At the DFT-PBEsol level, copper gallium tungsten oxide (CuGaW2O8) (P2) shows an orientationally averaged effective hole mass (harmonic average) of 3.147 m_e.

At the optB88-vdW level, zirconium hafnium oxide (ZrHfO4) (I-4m2) (remark: doubtful) shows an orientationally averaged effective hole mass (harmonic average) of 2.087 m_e.

At the GLLB-SC level, W3MoSe5Te3 (P3m1) (+4.5% shear strain between [11-20] and [0001]) (remark: doubtful) shows an orientationally averaged effective hole mass (harmonic average) of 0.755 m_e.

According to DFT-PBEsol, InGa2Al2As5 (I-4m2) (+2% biaxial strain in the (001) plane) has an orientationally averaged effective hole mass (harmonic average) of 0.087 m_e, a strain energy of 5.493 meV/atom and an average in-plane stress (tensile positive) of 1.879 GPa.

At the DFT-PBEsol level, sinoite (disilicon dinitride oxide) shows an orientationally averaged effective hole mass (harmonic average) of 2.354 m_e.

At the DFT-PBEsol level, barium zirconium titanium oxide (Ba2ZrTiO6) (Fm-3m) (uniaxial [110] strain of +1%) (remark: doubtful) shows an orientationally averaged effective hole mass (harmonic average) of 1.214 m_e.

At the DFT-PBE level, Ge2HfO8Zr (Pmmm) (+2% equibiaxial strain in (001)) shows an orientationally averaged effective hole mass (harmonic average) of 2.134 m_e, a strain energy of 14.07 meV/atom and an average in-plane stress (tensile positive) of 9.360 GPa.

At the WC level, Sr2ScNbO6 (Amm2) (+1.5% biaxial strain in the (010) plane) shows an orientationally averaged effective hole mass (harmonic average) of 1.458 m_e, a strain energy of 5.228 meV/atom and an average in-plane stress (tensile positive) of 4.085 GPa.

According to DFT-PBE, C2CaO6Sr (Pmc21) (remark: doubtful) has an orientationally averaged effective hole mass (harmonic average) of 4.162 m_e.

At the r²SCAN+rVV10 level, tantalum vanadium oxide (Ta3VO10) (Amm2) shows an orientationally averaged effective hole mass (harmonic average) of 2.762 m_e.

According to DFT-PBEsol, lanthanum titanium oxide (La4Ti3O12) (R-3) (-1.5% equibiaxial strain in (0001)) (remark: doubtful) has an orientationally averaged effective hole mass (harmonic average) of 2.774 m_e.

According to DFT (LDA), Mg3ZnS4 (C2/m) (remark: doubtful) has an orientationally averaged effective hole mass (harmonic average) of 0.710 m_e.

At the DFT-r2SCAN level, hafnium tungsten oxide (HfWO5) (Pmn21) (remark: doubtful) shows an orientationally averaged effective hole mass (harmonic average) of 1.646 m_e.

According to DFT-r2SCAN, C2SiTi (P63mc) has an orientationally averaged effective hole mass (harmonic average) of 0.707 m_e.

According to DFT-PBEsol, indium scandium zinc oxide (InScZnO4) (R3m) (uniaxial [1-100] strain of -1.5%) has an orientationally averaged effective hole mass (harmonic average) of 1.842 m_e, a strain energy of 1.428 meV/atom and a uniaxial tensile stress (negative in compression) of -2.147 GPa.

At the PBE+D3(BJ) level, lanthanum bismuth aluminum oxide (LaBiAl2O6) (P4/nbm) shows an orientationally averaged effective hole mass (harmonic average) of 1.032 m_e.